Calculated properties

* iridium thermal ALD on Ir(111), precursor IrCl3, second reactant CH3CH2I, third reactant H2, doses: 10 Pa for 2 s then 100 Pa for 10 s then 100 Pa for 10 s, with 5 s purges: a mean-field microkinetic model on RPBE//rev-vdW-DF2 (worse than guessing on published processes) (remark: this model missed its lab check) maximum deposition temperature within the ALD window, scanned from 50 to 400 °C 225 °C
* thermal ALD of Co on Co(0001) from Co(Me-amd)2, then chd, doses: 10 Pa for 2 s then 100 Pa for 10 s, with 5 s purges, Me-amd: N,N'-dimethylacetamidinate, chd: 1,3-cyclohexadiene: a mean-field microkinetic model on r2SCAN+rVV10//rev-vdW-DF2 (worse than guessing on published processes) (remark: this model missed its lab check; the model has no sink for the precursor's carbon, so any that stays limits growth; no sign that the precursor is stable; the precursor may be bound too weakly, as this method favours another spin; saturation is unsure, as dense layers rebuild the surface) maximum deposition temperature within the ALD window, scanned from 50 to 400 °C 50 °C